At the TM level, CoFe7 (space group Fm-3m, No. 225) shows a net magnetization of 2.51 μB per atom.
At the HSE06+D3(BJ) level, S8Sn2TiV (space group P2/m, No. 10) (+1% equibiaxial strain in (001)) shows a net magnetization of 0.08 μB per atom.